## Sc5AsBi4 in Immm
PBEsol results
heat of formation: -0.84 eV atom⁻¹

## NbMoCdC in P-3m1
PBEsol results
heat of formation: -0.21 eV atom⁻¹

## CuGaAs2Se6 in P-31c
OFR2 results
remark: doubtful: it includes the strain energy of another functional's geometry
heat of formation: -0.11 eV atom⁻¹

## MgCd3Te4 in Pm-3m
r2SCAN results
heat of formation: -0.54 eV atom⁻¹

## ScPtCuZn in F-43m
PBEsol results
heat of formation: -0.61 eV atom⁻¹

## LaNbP2 in R-3m
PBEsol results
heat of formation: -1.15 eV atom⁻¹

## CsRb3P2F10 in Pmm2
r2SCAN results
heat of formation: -2.69 eV atom⁻¹

## NaZn2AlSe4 in Aem2
LDA results
remark: doubtful: it includes the strain energy of another functional's geometry
heat of formation: -0.77 eV atom⁻¹